* Y2SiSe (P4/mmm), point defect V_Y^{0} (next to 2 Se and 4 Si), 32-atom cell: DFT-HSE06 electronic density of states near the Fermi level (within about 0.4 eV) 0.260 states/eV per atom
* LaAg2Sn (11-20) surface (P63/mmc), 11.9 Å film: DFT-PBEsol electronic density of states near the Fermi level (within about 0.2 eV) 0.661 states/eV per atom
* Y3Sc2InN6 (C2/m): r2SCAN+D3(BJ) computed direct gap Eg,dir 1.084 eV
* matlockite-type BaFI, point defect F_i^{0}, 24-atom cell, from the pure elements: SevenNet-l3i5+D3(BJ) (machine-learned potential) E_f -1.8 eV
* Gd5Se2O10Br3 (C2/m): DFT-PBEsol a-axis lattice constant 12.29 Å, b 5.469 Å, c lattice constant 10.01 Å
* LaCu2Zn4 (I4/mmm): r2SCAN+D3(BJ)+SOC volume 16 Å^3/atom
* YO2 (C2/m), (010) surface, 3.7 Å film: LAK valence band maximum below the vacuum level 4.8 eV
* Co2AgCu2Al5 (0 1 0) surface (Cm), 6.0 Å film: DFT-PBEsol surface energy per unit area 1.7 J m⁻²
* ZrNbO4F (P2221), Ta substituting for Zr, 1 in 4: DFT-HSE06 computed largest energy gap near the Fermi level 4.373 eV, computed E_gap (HOMO-LUMO) 0.000 eV
* YScAg4 (Cmmm): MACE-MPA-0 (machine-learned potential) lowest zone-center optical phonon frequency (negative if imaginary) 29.25 cm^-1
* Ca3MgC6 (Pm): DFT-PBEsol (remark: doubtful: the cell and its end members may not have kept one structure) enthalpy of mixing ΔH_mix from the Pnnm end members Mg2C3 and Ca2C3 12.53 meV per atom
* Mg2AgAlTe4 (I-42m): DFT-HSE06 computed largest energy gap near the Fermi level 2.683 eV, computed E_gap (HOMO-LUMO) 2.683 eV